Simulation summary

[hybrid DFT (HSE06)] α-GeTe (R3m), Pb on Ge's site: distance from the Pb atom to its nearest neighbour, Te (charge 0) = 3.04 Å, displacement of the Pb atom from the lattice site (charge 0) = 0.10 Å